Computed values

Formula; Space group; Method; Result; expt.
Ti2MoIr; Fm-3m; r2SCAN, from the Fermi surface; mean free-carrier plasma frequency ωpl 5.64 eV; -
CuCd2GaTe4; I-42m; DD-RSH-CAM with spin-orbit coupling; calculated DD-RSH-CAM Eg(min. direct) − Eg(fundamental) 0.00 eV; -
Ti(SeO3)2; P21/c; HSE; calculated smallest valence-to-conduction band separation at the same k-point 4.03 eV; -
MgCoF6; R-3; r²SCAN; ΔHf -2.6 eV atom⁻¹; -
CuAu-ordered Ga2AsP; P-4m2; HSE; calculated Eg 1.9 eV; GaP0.5As0.5 (alloy, F-43m): band gap 2.05 eV
HgMoO4 (mercuric molybdate); C2/c; r2SCAN+rVV10; "theoretical density 7.44 g/cm^3; formation energy with respect to competing phases -68 meV atom⁻¹; cohesive energy 4.64 eV atom⁻¹"; -
LuP3O9 (lutetium metaphosphate); Cc; r²SCAN; "largest squared coupling factor of the longitudinal thickness mode 1.0 %; maximum longitudinal piezoelectric strain coefficient 3.0 pC/N; maximum longitudinal piezoelectric constant e33 0.16 C m⁻²; maximum e31,f 0.23 C m⁻²; highest longitudinal piezoelectric g constant 62.1 mV m/N; maximum energy harvesting figure of merit e31,f²/ε 1.1 GPa"; -
Mg6GeO8; Fm-3m; r²SCAN; "lattice contribution to the thermal conductivity along a at room temperature (Boltzmann transport, r2SCAN functional) 14.85 W/m-K; phonon thermal conductivity along b at room temperature from r²SCAN Boltzmann transport calculations 14.85 W/m-K; lattice thermal conductivity along [001] at room temperature obtained by solving the BTE with r2SCAN force constants 14.85 W/m-K; r2SCAN BTE mean free path Λ50 at 50% thermal conductivity accumulation at room temperature 53.5 nm; isotropic average of the lattice thermal conductivity tensor at room temperature without isotopic disorder (phonon Boltzmann equation, r2SCAN meta-GGA) 15.37 W/m-K; four-phonon scattering fraction for heat-carrying modes at room temperature from the Boltzmann transport equation with r2SCAN 3.2 %"; -
Zn5Te4S; Imm2; HSE; calculated smallest valence-to-conduction band separation at the same k-point 1.95 eV; -
ScInS3; R3c; r2SCAN+rVV10; "elastic shear modulus 33 GPa; elastic modulus 88 GPa"; -
Cu2GaAlSe4; I-4; r2SCAN+rVV10; bulk modulus K 74 GPa; -
NdBiO3; R3c; r²SCAN; "lattice contribution to the thermal conductivity along a at room temperature (Boltzmann transport, r2SCAN functional) 3.32 W/m-K; phonon thermal conductivity along b at room temperature from r²SCAN Boltzmann transport calculations 3.32 W/m-K; lattice thermal conductivity along [001] at room temperature obtained by solving the BTE with r2SCAN force constants 2.67 W/m-K; r2SCAN BTE mean free path Λ50 at 50% thermal conductivity accumulation at room temperature 23.6 nm; isotropic average of the lattice thermal conductivity tensor at room temperature without isotopic disorder (phonon Boltzmann equation, r2SCAN meta-GGA) 3.11 W/m-K; proportion of the scattering of heat-conducting phonons due to four-phonon processes at room temperature with the r²SCAN meta-GGA 9.5 %"; -